First-principles data

Task: estimate the DFT (PBE) result for ordered Sc0.5In0.5N (P4/mmm) (uniaxially strained by +0.75% along [001]).
Answer: conduction-band effective mass 0.09 mₑ

Task: estimate the DFT-LDA result for Al4PAs3 (Pmm2) (+3% biaxial strain in the (001) plane, other dimensions held) (remark: doubtful).
Answer: conduction-band effective mass 0.29 mₑ

Task: estimate the r2SCAN meta-GGA result for FeGa3 (P42/mnm) (-1% biaxial strain in the (001) plane) (remark: doubtful).
Answer: conduction-band effective mass 0.88 mₑ

Q: What does LDA+U give for spherocobaltite (CCoO3)?
A: The conduction-band effective mass is 1.89 mₑ.

Experiment gives unstrained SnO2 (P42/mnm) an electron mass of 0.3 m_e (density-of-states).
Q: What does DFT (PBEsol) give for rutile SnO2 (P42/mnm) (+2.25% shear strain between [100] and [001])?
A: The conduction-band effective mass is 0.18 mₑ.

Q: What does rSCAN give for Be3Na2S4 (P-6m2) (-1.2% (0001) biaxial strain)?
A: The conduction-band effective mass is 0.54 mₑ.

Q: What does DFT-LDA give for Al3N6Sc2Y (C2)?
A: The conduction-band effective mass is 0.34 mₑ.

Q: What does DFT (PBE) give for AsS3Tl3 (R3m) (under 0.5 GPa pressure)?
A: The conduction-band effective mass is 0.40 mₑ.

Task: estimate the DFT (PBEsol) result for YSc2In2N5 (R-3m) (+0.5% biaxial strain in the (11-20) plane) (remark: doubtful).
Answer: conduction-band effective mass 0.56 mₑ

As measured, In2O3 (Ia-3) has an electron mass of 0.3 m_e (cubic).
Task: estimate the r2SCAN meta-GGA result for bixbyite In2O3 (Ia-3).
Answer: conduction-band effective mass 0.19 mₑ

Task: estimate the DFT (PBE) result for Be2ClN2Sc (P-6m2) (remark: doubtful: the gap is so narrow that the bands may be inverted).
Answer: conduction-band effective mass 1.17 mₑ

Q: What does GFN1-xTB (tight binding) give for MoSSe (Cm)?
A: The conduction-band effective mass is 0.84 mₑ.

Task: estimate the rev-vdW-DF2 result for SnGeS2 (Cmc21).
Answer: conduction-band effective mass 0.31 mₑ

Q: What does DFT-LDA give for GaTaO4 (P3121)?
A: The conduction-band effective mass is 0.67 mₑ.

Task: estimate the DFT-LDA result for KLaO6Zr2 (P4/mmm).
Answer: conduction-band effective mass 0.55 mₑ

Q: What does WC give for CdSc2O4 (Fd-3m)?
A: The conduction-band effective mass is 0.35 mₑ.

Q: What does GLLB-SC give for BrCuIK (R3m) (under 1.5 GPa pressure)?
A: The conduction-band effective mass is 0.27 mₑ.

Q: What does GFN1-xTB (tight binding) give for HfN4Si2 (R3m) ((11-20) plane strained biaxially by -3%, remaining dimensions unchanged)?
A: The conduction-band effective mass is 2.33 mₑ.

Q: What does PBE+D3(BJ) give for GaAlN2 (P3m1) (-1% biaxial strain in the (0001) plane)?
A: The conduction-band effective mass is 0.25 mₑ.

Q: What does DFT-LDA give for ordered YSc0.5In0.5N2 (P2/m)?
A: The conduction-band effective mass is 0.25 mₑ.

Task: estimate the GFN1-xTB (tight binding) result for ordered Sn0.125Si0.875C (Cm) ([001]–[010] shear strain: +4.5%).
Answer: conduction-band effective mass 0.57 mₑ

Task: estimate the PBEsol+D3(BJ) result for CdHgMgTe3 (P3m1).
Answer: conduction-band effective mass 0.04 mₑ

Task: estimate the DFT (PBE) result for ordered Mg0.25Cd0.25Zn0.5O (P-42m).
Answer: conduction-band effective mass 0.17 mₑ

Task: estimate the DFT (PBEsol) result for LaO4Ta (P2_1/c) (remark: doubtful).
Answer: conduction-band effective mass 0.63 mₑ